Simulation summary

OH⁺ + SnF(OH)2 + 2e⁻ fragmentation channel of gas-phase SnF(OH)3 under electron impact | B2GP-PLYP-D3(BJ)//ωB97X-D3(BJ) (remark: not checked against measurements) | thermodynamic threshold (T = 0 K): 16.61 eV